WC gives a (111) film of MnNi3 (about 8 Å thick) a DOS near EF (about ±0.2 eV) of 1.133 states/eV per atom, a spin polarization P close to the Fermi level of -16.92 % and a maximum site-projected spin moment of 3.685 μB.
DFT-PBE predicts that Ru₂Rh (001) (space group C2/c) (10.6 Å thin film) has a DOS near EF (about ±0.2 eV) of 1.197 states/eV per atom.
PBEsol+D3 gives TlBi (110) (space group F-43m) (9.7 Å thin film) (remark: doubtful: the cells may differ in a second way, such as a distortion that only some of them made, so their differences needn't come from the stated change) a DOS near EF (about ±0.2 eV) of 0.125 states/eV per atom.
AM05 gives L10 MnGa (110) (9.6 Å thin film) a DOS near EF (about ±0.2 eV) of 0.684 states/eV per atom, a spin polarization P close to the Fermi level of -22.71 % and a maximum site-projected spin moment of 3.268 μB.
DFT-r2SCAN predicts that a (100) film of ZrGa₃ (slab thickness of about 10 Å) has a DOS near EF (about ±0.2 eV) of 0.544 states/eV per atom.
DFT-PBE gives CoCuSbAs (11-20) (space group P3m1) (5.7 Å thin film) a DOS near EF (about ±0.2 eV) of 0.738 states/eV per atom.
DFT-r2SCAN gives TiCrN₂ (110) (space group P4/mmm) (8.3 Å thin film) a DOS near EF (about ±0.2 eV) of 0.278 states/eV per atom, a spin polarization P close to the Fermi level of 5.29 % and a maximum site-projected spin moment of 2.869 μB.
SCAN predicts that CsCl-type LaHg (space group Pm-3m) has a DOS near EF (about ±0.2 eV) of 1.197 states/eV per atom and a mean magnitude of the group velocity on the Fermi surface of 3.455 10⁵ m/s.
PW91 gives Ni₂In₃ (space group P-3m1) a DOS near EF (about ±0.2 eV) of 0.357 states/eV per atom.
DFT (LDA) predicts that monoclinic CoGe (remark: doubtful: the average over energy may be far from the value at the Fermi level itself, and can even change the other way) has a DOS near EF (about ±0.2 eV) of 0.585 states/eV per atom.
r2SCAN+rVV10 gives CrB-type SrSi (001) (space group Cmcm) (6.1 Å thin film) a DOS near EF (about ±0.2 eV) of 1.053 states/eV per atom.
DFT-PBE predicts that PtCo₂Si₆ (space group Immm) has a DOS near EF (about ±0.2 eV) of 0.300 states/eV per atom.
PW91 predicts that CuBiTeSe (space group Pmc21) (remark: doubtful) has a DOS near EF (about ±0.2 eV) of 0.088 states/eV per atom.
DFT-PBE gives the (10-10) surface of CaMg2 (space group P63/mmc) (10.8 Å film) a DOS near EF (about ±0.2 eV) of 0.781 states/eV per atom.
DFT-PBEsol gives the (110) surface of CoNiCdGe (space group P4mm) (6.0 Å film) a DOS near EF (about ±0.2 eV) of 0.834 states/eV per atom.
DFT-PBEsol gives a (001) film of TiAu₂ (thickness ~13 Å, Pd replacing the outermost Au atoms) a DOS near EF (about ±0.2 eV) of 0.870 states/eV per atom and a maximum site-projected spin moment of 0.391 μB.
RPBE predicts that Mg₂AuCd (110) (space group Fm-3m) (9.4 Å thin film) has a DOS near EF (about ±0.2 eV) of 0.324 states/eV per atom.
DFT-r2SCAN gives PdNiGe₂ (100) (space group Pmn2₁) (5.3 Å thin film) a DOS near EF (about ±0.2 eV) of 0.404 states/eV per atom.
DFT-r2SCAN gives MnCoPdNi (110) (space group Pmm2) (6.3 Å thin film) a DOS near EF (about ±0.2 eV) of 0.615 states/eV per atom, a spin polarization P close to the Fermi level of -54.15 % and a maximum site-projected spin moment of 3.900 μB.
DFT-PBE predicts that a (110) film of Mo (thickness ~9 Å, Ag replacing the outermost Mo atoms) has a DOS near EF (about ±0.2 eV) of 0.598 states/eV per atom.
DFT-PBE predicts that Na₆ZnSn₂ (space group C2/m) has a DOS near EF (about ±0.2 eV) of 0.110 states/eV per atom.
rev-vdW-DF2 predicts that a sheet of MoReS2Se2 (space group Cm) (1 layer) has a DOS near EF (about ±0.2 eV) of 0.494 states/eV per atom.
DFT-PBE predicts that MoPt2-type VPt₂ has a DOS near EF (about ±0.2 eV) of 0.721 states/eV per atom and a mean magnitude of the group velocity on the Fermi surface of 4.452 10⁵ m/s.
WC gives CuSeS (100) (space group Pca2₁) (12.0 Å thin film) a DOS near EF (about ±0.2 eV) of 0.556 states/eV per atom.